Calculated properties

elementary step HfF3* → HfF2* + F* at the Hf/N-terminated (100) surface of HfN by rev-vdW-DF2 => d(Hf–F) at the transition state for the bond being cleaved 3.50 angstrom, ν‡ (magnitude of the imaginary frequency, fixed slab) 81 cm^-1, net adsorbate charge at the transition state from Bader analysis -1.07 e, change in forward activation energy on including zero-point energy -0.02 eV